Relaxed structures from a DFT study of the aqueous equilibrium [In(H2PO4)2(H2O)4]⁺ + H2PO4⁻ ⇌ [In(H2PO4)3(H2O)3] + H2O; ligand, in any protonation state: phosphate

They can include metastable forms and fragments. Learned potentials proposed many of the starting structures.

A dissolved species (12 H, 1 In, 15 O and 3 P atoms, singlet), relaxed in B3LYP-D4 in a continuum of water:
31
pbc="F F F"
In 0.389 -0.072 0.096
O -0.614 -1.726 0.983
P -2.067 -2.144 1.186
O -2.903 -1.219 2.012
O -2.085 -3.573 1.875
O -2.729 -2.416 -0.234
O -2.782 0.021 -1.391
P -2.668 1.144 -0.387
O -1.244 1.311 0.142
O -3.19 2.528 -0.962
O -3.67 0.973 0.814
O 1.712 1.389 -0.762
P 3.068 1.819 -0.22
O 3.14 2.127 1.236
O 3.584 3.086 -1.024
O 4.025 0.594 -0.626
O 2.129 -1.508 -0.034
O 1.084 0.603 2.097
O -0.273 -0.739 -1.925
H 1.98 -2.247 -0.648
H -1.238 -0.493 -1.969
H 1.351 -0.122 2.686
H 1.881 1.194 1.99
H -1.487 -4.233 1.481
H 3.575 2.998 -1.993
H -2.739 2.825 -1.772
H 2.951 -1.064 -0.331
H 0.169 -0.26 -2.646
H 4.926 0.637 -0.26
H -2.825 -1.576 -0.767
H -3.452 0.145 1.355

A dissolved species (14 H, 1 In, 16 O and 3 P atoms, singlet), relaxed in B3LYP-D4 in a continuum of water:
34
pbc="F F F"
In -0.045 -0.203 -0.064
O -0.116 -0.197 2.115
P -0.584 0.939 3.02
O -0.207 0.621 4.53
O 0.297 2.225 2.681
O -2.051 1.22 2.962
O -0.744 -2.179 -0.319
P -2.018 -2.567 -1.084
O -2.114 -1.957 -2.446
O -3.265 -2.225 -0.16
O -2.144 -4.148 -1.101
O 0.75 1.793 -0.004
P 2.015 2.38 -0.648
O 2.19 3.844 -0.553
O 3.181 1.55 0.094
O 2.079 1.928 -2.17
O -1.122 0.502 -1.961
O -2.349 0.294 0.45
O 2.026 -1 0.605
O 1.381 -0.713 -2.008
H 0.736 0.438 4.689
H 0.532 2.258 1.719
H -3.172 -1.306 0.198
H -1.651 -4.584 -1.817
H 4.087 1.781 -0.176
H 1.915 0.958 -2.295
H -1.517 -0.312 -2.375
H -0.531 0.902 -2.62
H -2.434 0.669 1.369
H -2.717 0.957 -0.157
H 2.676 -0.272 0.508
H 1.951 -1.144 1.564
H 0.879 -1.104 -2.742
H 2.088 -1.347 -1.801

A dissolved species (12 H, 1 In, 15 O and 3 P atoms, singlet), relaxed in B3LYP-D4 in a continuum of water:
31
pbc="F F F"
In -0.18 -0.387 -0.001
O 0.13 -2.115 -1.205
P -0.606 -3.447 -1.301
O -0.139 -4.421 -2.311
O -2.136 -2.987 -1.549
O -0.606 -4.141 0.135
O 1.834 2.075 1.463
P 0.391 2.335 1.82
O -0.526 1.181 1.406
O -0.141 3.685 1.214
O 0.185 2.646 3.361
O 0.314 0.84 -1.671
P 0.849 2.257 -1.853
O -0.043 3.359 -1.374
O 1.137 2.491 -3.395
O 2.293 2.355 -1.192
O 1.908 -0.508 0.76
O -2.343 -0.439 -0.498
O -0.674 -1.838 1.72
H -2.78 -3.711 -1.628
H -0.696 -3.485 0.865
H -0.146 3.657 0.2
H 0.468 1.933 3.96
H 1.606 1.768 -3.846
H 2.256 2.282 -0.197
H 2.113 0.411 1.085
H 2.558 -0.71 0.066
H -2.939 -0.291 0.255
H -2.572 -1.322 -0.872
H 0.003 -1.832 2.42
H -1.518 -1.642 2.165

A dissolved species (12 H, 1 In, 15 O and 3 P atoms, singlet), relaxed in B3LYP-D4 in a continuum of water:
31
pbc="F F F"
In 0.373 -0.089 0.04
O -0.596 -1.762 0.927
P -2.042 -2.19 1.156
O -2.872 -1.269 1.994
O -2.038 -3.617 1.85
O -2.727 -2.472 -0.251
O -2.808 -0.04 -1.414
P -2.701 1.087 -0.415
O -1.274 1.275 0.101
O -3.247 2.461 -0.99
O -3.689 0.907 0.796
O 1.675 1.397 -0.812
P 3.012 1.854 -0.257
O 3.079 2.159 1.203
O 3.424 3.09 -1.167
O 4.01 0.65 -0.636
O 2.139 -1.488 -0.107
O 1.06 0.582 2.046
O -0.293 -0.76 -1.977
H 2.003 -2.225 -0.727
H -1.263 -0.531 -2.01
H 1.339 -0.145 2.628
H 1.845 1.188 1.948
H -1.44 -4.272 1.45
H 4.172 3.615 -0.83
H -2.812 2.758 -1.808
H 2.951 -1.026 -0.401
H 0.132 -0.269 -2.701
H 4.873 0.679 -0.186
H -2.834 -1.635 -0.786
H -3.452 0.084 1.338

A dissolved species with 12 outer waters (36 H, 1 In, 27 O and 3 P atoms, singlet), relaxed in B3LYP-D4 in a continuum of water:
67
pbc="F F F"
In -0.069 -0.22 0.86
O -1.379 -1.893 1.156
P -2.911 -1.999 1.219
O -3.568 -1.349 2.396
O -3.301 -3.51 1.155
O -3.482 -1.385 -0.151
O -3.128 1.297 0.042
P -2.754 1.663 1.467
O -1.444 1.028 1.914
O -2.667 3.227 1.673
O -3.896 1.258 2.476
O 1.188 1.545 0.787
P 2.716 1.553 0.82
O 3.321 0.902 2.025
O 3.222 3.041 0.7
O 3.137 0.807 -0.527
O 1.445 -1.394 -0.242
O 1.093 -0.805 2.669
O -0.837 0.308 -1.144
H 1.086 -1.918 -1.017
H -1.68 0.791 -1
H 1.181 -1.795 2.651
H 1.991 -0.405 2.622
H -2.775 -4.1 0.489
H 2.768 3.567 -0.033
H -1.837 3.581 1.225
H 2.138 -0.79 -0.583
H -0.198 0.914 -1.621
H 4.135 0.61 -0.647
H -3.419 -0.388 -0.178
H -3.907 0.251 2.548
O -2.421 3.325 -1.716
H -2.355 3.048 -2.641
H -2.792 2.556 -1.226
O -4.128 5.028 -0.223
H -3.594 4.574 -0.906
H -3.89 4.541 0.585
O -2.235 -2.762 -2.3
H -2.709 -2.693 -3.141
H -2.703 -2.173 -1.67
O 5.78 -0.251 1.913
H 5.692 -1.188 2.144
H 4.872 0.131 2.025
O -0.492 3.748 0.217
H 0.045 2.943 0.4
H -1.012 3.551 -0.598
O 0.57 -3.451 2.389
H 0.842 -3.949 1.589
H -0.279 -3.053 2.101
O 1.833 4.257 -1.184
H 0.978 4.381 -0.712
H 2.089 5.127 -1.527
O 5.653 0.285 -0.74
H 5.822 -0.496 -1.289
H 5.831 -0.001 0.195
O -2.058 -4.93 -0.558
H -1.097 -4.978 -0.34
H -2.11 -4.304 -1.316
O 0.476 -2.93 -2.135
H 0.89 -2.906 -3.011
H -0.497 -2.815 -2.278
O 1.089 1.701 -2.399
H 1.848 1.259 -1.971
H 1.214 2.637 -2.143
O 0.691 -4.802 -0.097
H 0.778 -4.208 -0.878
H 1.21 -5.593 -0.309

A dissolved species with 12 outer waters (38 H, 1 In, 28 O and 3 P atoms, singlet), relaxed in B3LYP-D4 in a continuum of water:
70
pbc="F F F"
In -0.441 0.71 0.511
O -1.931 -0.861 0.726
P -3.463 -0.827 0.763
O -4.022 0.263 1.636
O -3.959 -2.242 1.229
O -4.023 -0.714 -0.719
O -3.385 1.687 -1.657
P -3.051 2.661 -0.554
O -1.709 2.441 0.103
O -3.002 4.162 -1.082
O -4.201 2.682 0.537
O 1.026 2.005 -0.472
P 2.538 1.831 -0.608
O 3.289 1.786 0.69
O 3.115 2.977 -1.513
O 2.708 0.46 -1.415
O 0.811 -1.113 -0.046
O 1.177 0.718 2.122
O -1.054 0.259 -1.759
H 0.283 -1.739 -0.608
H -1.861 0.781 -1.967
H 1.419 -0.198 2.422
H 2.012 1.107 1.768
H -3.481 -2.994 0.732
H 2.592 3.14 -2.379
H -3.729 4.423 -1.673
H 1.556 -0.804 -0.601
H -0.373 0.47 -2.444
H 3.637 0.032 -1.417
H -3.841 0.174 -1.147
H -4.253 1.797 1.014
O -1.462 1.251 2.539
H -1.249 0.605 3.27
H -2.42 1.118 2.381
O 0.218 -3.474 -3.939
H 1.146 -3.209 -4.034
H -0.216 -3.124 -4.733
O -1.095 -0.572 4.481
H -0.218 -0.527 4.924
H -1.045 -1.377 3.921
O 4.867 -0.312 1.404
H 4.271 0.454 1.209
H 4.305 -0.958 1.857
O 5.021 -0.669 -1.282
H 4.986 -1.595 -1.567
H 5.077 -0.693 -0.29
O -0.034 4.335 -1.701
H 0.196 3.543 -1.169
H -1.002 4.401 -1.646
O -2.616 -4.021 -0.108
H -3.175 -4.54 -0.707
H -2.012 -3.5 -0.699
O -0.787 -2.572 2.539
H -1.201 -2.039 1.819
H -1.161 -3.462 2.466
O 1.513 -0.652 5.521
H 1.943 0.217 5.509
H 1.772 -1.075 4.671
O 1.647 3.349 -3.616
H 0.909 3.773 -3.117
H 1.346 2.426 -3.77
O 1.751 -1.773 3.016
H 2.44 -2.272 2.552
H 0.89 -2.213 2.8
O -0.897 -2.515 -1.614
H -1.198 -1.601 -1.809
H -0.51 -2.856 -2.456
O 0.95 0.645 -3.567
H 1.68 0.403 -2.957
H 0.981 0.004 -4.293
